At the LDA level, TiNb$_2$Al$_8$ (space group C2/m, No. 12) (remark: doubtful: it includes the strain energy of another functional's geometry) shows a mixing enthalpy with respect to C2/m Nb$_3$Al$_8$ and C2/m Ti$_3$Al$_8$ of 4.568 meV atom⁻¹.